DFT results

| Compound | Symmetry | Theory | Remark | Result |
|---|---|---|---|---|
| cubic NaAg3ZrS4 | P-43m | AK13 | - | directionally averaged hole effective mass (harmonic mean) 1.054 m_0 |
| rhombohedral ZnSb2S | R3m | GAM | - | directionally averaged hole effective mass (harmonic mean) 0.246 m_0 |
| tetragonal Ti4Pt4PbSi3 | I-42m | r²SCAN | - | directionally averaged hole effective mass (harmonic mean) 0.673 m_0 |
| tetragonal Pb2SnSiAs4 | I-4 | BEEF-vdW | doubtful: the gap is so narrow that the bands may be inverted | directionally averaged hole effective mass (harmonic mean) 0.549 m_0 |
| triclinic MgP4O8 | P-1 | OFR2 | - | directionally averaged hole effective mass (harmonic mean) 1.822 m_0 |
| monoclinic CsRbAu2Te2Se4 | C2 | PBEsol+D3(BJ) | doubtful: the gap is so narrow that the bands may be inverted | directionally averaged hole effective mass (harmonic mean) 0.468 m_0 |
| MgCu2SiO3Se | Cm | PBEsol | doubtful | directionally averaged hole effective mass (harmonic mean) 0.836 m_0 |
| rhombohedral Be2Zn3SSe4 | R3m | PBEsol | - | directionally averaged hole effective mass (harmonic mean) 0.378 m_0; modulus of rigidity (Hill average) 36.51 GPa; VRH-averaged elastic modulus E 93.79 GPa; elastic modulus C11 125.4 GPa; elastic modulus C12 46.65 GPa |